DFT results

GeSi<sub>2</sub>N<sub>4</sub> [P2<sub>1</sub>/m, #11], [010] axis strained uniaxially by +2% / PET-OMat-S (machine-learned potential) / strain energy 6.066 meV per atom / axial stress under uniaxial loading (tensile positive) 8.350 GPa
magnesium yttrium antimonide Mg<sub>3</sub>Y<sub>2</sub>Sb<sub>4</sub> [P-43m, #215] / PBE / heat of formation -0.52 eV per atom
lead cobalt zinc sulfide Pb<sub>2</sub>CoZnS<sub>4</sub> [P4/mmm, #123] / r2SCAN / density of electronic states g(E) within roughly 0.2 eV on either side of the Fermi level 0.393 states/eV per atom / spin polarisation in the vicinity of the Fermi level -74.23 % / highest spin moment of any atom 1.745 Bohr magnetons
titanium tantalum carbide TiTaC [Imma, #74] / PBE / density of electronic states g(E) within roughly 0.4 eV on either side of the Fermi level 0.624 states/eV per atom
Ge<sub>2</sub>Si [C2/m, #12], under 4 GPa pressure / GW (G0W0@PBEsol) / computed minimum vertical band gap 1.464 eV
Al<sub>2</sub>PAs [R3m, #160], biaxial ε<sub>∥</sub> = -2%, (0001) plane / LDA / hole eff. mass (directional harmonic avg.) 0.301 mₑ
cesium mercury selenide Cs<sub>2</sub>HgSe [Fm-3m, #225] / PBEsol (remark: without LO-TO splitting) / maximum zone-center phonon frequency (no LO-TO splitting) 80 cm^-1
Ta<sub>2</sub>Nb<sub>2</sub>AsP<sub>3</sub> [Cm, #8], +2.4% biaxial strain in (010), no Poisson relaxation / PBEsol / density of electronic states g(E) within roughly 0.2 eV on either side of the Fermi level 0.144 states/eV per atom / strain energy 23.69 meV per atom / mean in-plane stress (negative in compression) 9.731 GPa
H<sub>2</sub>InCrO<sub>4</sub> [Pm, #6] / PBE (remark: doubtful) / electron effective mass m* 1.74 mₑ
intermetallic Fe<sub>2</sub>CoNi [Pmma, #51] / PBEsol / ρ<sub>calc</sub> 8.870 g/cm3 / nearest-neighbor distance averaged over all atoms 2.466 Å / shortest Fe–neighbor distance in the first coordination shell 2.461 Å / longest Fe bond length in the first coordination shell 2.505 Å
CaF2 [Fm-3m], -1% biaxial strain in the (001) plane / WC / lowest q = 0 optical phonon frequency ν<sub>opt</sub> (minus sign if imaginary) 266.0 cm^-1
LiCu6Cd [P4/mmm] / PET-OMat-S (machine-learned potential) / bulk modulus B<sub>0</sub> 102 GPa